Simulation summary

TASK on r2SCAN geometries predicts that antimony-doped α-Ga2O3 (R-3c), 6.25% Ga-site substitution, 2.6×10²¹ cm⁻³ (non-SOC calculation, ordered array of neutral impurities, host at its undoped r2SCAN lattice constants) (remark: not checked against measurements) has a calculated centroid of the Sb s-derived gap state above the VBM of 2.95 eV, a calculated lower edge of the Sb s gap level relative to the VBM of 2.67 eV, a calculated upper limit of the Sb s impurity level in the bandgap, referenced to the VBM of 3.01 eV, a filling of the Sb s level in the gap of 100 % and a Sb share of the in-gap Sb s level of 35 %.